Computed values

NH2NH on Ru(10-15) with 0.6 p-cymene nm⁻² preadsorbed, 1.69 nm² cell, cymene: p-cymene by optB88-vdW//rev-vdW-DF2 (remark: the same calculation in rev-vdW-DF2 missed its lab check on clean surfaces; the search may have missed a lower arrangement of the layer; the clean surface was searched harder than the layer; the clean surface's cell may differ in width) => change in adsorption energy from the clean surface (positive if weaker) 0.32 eV
MoCp(CO)2(NO) adsorbed on Mo(110) precovered with 6.8 O per nm², in-plane cell area 1.75 nm² by RPBE//rev-vdW-DF2 (remark: the same calculation in rev-vdW-DF2 missed its lab check on clean surfaces; an adsorbed state may be short-lived; it may split as it lands) => change in adsorption energy from the clean surface (positive if weaker) 0.86 eV